Computed values

* InLiS2 (Pna21, No. 33), +0.75% [100]/[010] shear strain: PBE+D3(BJ) strain-induced change in total energy 0.062 meV atom⁻¹, stress in shear 0.119 GPa